Simulation summary

ordered Mo0.75W0.25 (space group Pm-3n, cubic) / DFT (r2SCAN) / theoretical density 12.27 g/cm^3 / ⟨dNN⟩ 2.592 Å / lattice parameter a 5.035 Å / avg. distance from Mo to its 14 NNs 2.926 Å
WAl5 (space group R32, rhombohedral), +3.6% uniaxial strain along [1-100], other dimensions held / DFT (r2SCAN) / lowest Γ-point phonon frequency excluding acoustic modes (imaginary reported as negative) 145.7 cm⁻¹
SrMnCoP2 (space group I-4m2, tetragonal) / DFT (r2SCAN) / DOS within ~0.2 eV of EF 0.498 states/eV per atom / VRH shear modulus G 60.43 GPa / VRH-averaged elastic modulus E 150.1 GPa / elastic stiffness constant C11 228.5 GPa / elastic stiffness constant C12 62.10 GPa / elastic stiffness constant C13 62.87 GPa
CuZn2AlTe4 (space group I-42m) / PET-OMat-S (machine-learned potential) / VRH shear modulus G 22.22 GPa / VRH-averaged elastic modulus E 57.58 GPa / elastic stiffness constant C11 65.71 GPa / elastic stiffness constant C12 37.11 GPa / elastic stiffness constant C13 37.98 GPa / elastic stiffness constant C33 64.63 GPa
MnFeB2 (space group Amm2) / AM05 / formation enthalpy -0.5 eV atom⁻¹
ordered Sn0.125Si0.875 (space group R3m, rhombohedral) / DFT (r2SCAN) / theoretical density 3.003 g/cm^3 / ⟨dNN⟩ 2.378 Å / lattice parameter a 3.944 Å / length of lattice vector c 38.81 Å / average distance from the Sn site to its 4 nearest neighbors 2.524 Å
Mg2Rh3In (space group Cmmm, orthorhombic), -0.75% uniaxial strain along [100] / DFT (r2SCAN) (remark: without LO-TO splitting) / ω_max(Γ) 308 cm⁻¹
LiFeBr4 (space group I-4) / HISS / mh* (harmonic average over directions) 1.311 m₀ / VRH shear modulus G 2.56 GPa / VRH-averaged elastic modulus E 6.30 GPa / elastic stiffness constant C11 6.21 GPa / elastic stiffness constant C12 0.72 GPa / elastic stiffness constant C13 4.09 GPa